## ordered Al0.5Ga0.5P0.5As0.25Sb0.25 (P-4), 2 + 2 superlattice
PET-OMat-S (machine-learned potential) results
elastic Debye temperature θD: 364.3 K

## Nb2VTaC2N2 (Pm), 1 + 1 superlattice
MACE-MPA-0 (machine-learned potential) results
elastic Debye temperature θD: 528.5 K

## Zn3Hg2CdSe3S3 (Cm), 1 + 1 superlattice
Stillinger-Weber (force field) results
elastic Debye temperature θD: 250.6 K

## Cr2Ti2CN3 (Cmmm), 1 + 1 superlattice
MACE-MPA-0 (machine-learned potential) results
elastic Debye temperature θD: 706.6 K

## ordered InAs0.25P0.25Sb0.5 (Pm), 1 + 1 superlattice
SevenNet-0 (machine-learned potential) results
elastic Debye temperature θD: 158.7 K

## ordered Mg0.25Cd0.25Zn0.5O (Pm), 1 + 1 superlattice
SevenNet-l3i5 (machine-learned potential) results
elastic Debye temperature θD: 363.2 K

## In3PAs2 (Imm2)
PBE+D3 results
remark: doubtful
elastic Debye temperature θD: 245.3 K

## ordered GaAs0.5P0.5 (P-4m2), 2 + 2 superlattice
PBE results
elastic Debye temperature θD: 370.1 K